Q: What does LDA give for substitutional indium on the zinc site (site 1 of 3) in rhombohedral Cd5Zn3Se6Te2 [#160] (1 of 9 replaced) (remark: doubtful)?
A: The net spin magnetic moment per cell is 0.075 Bohr magnetons and the largest local spin magnetic moment μ_spin is 0.020 Bohr magnetons.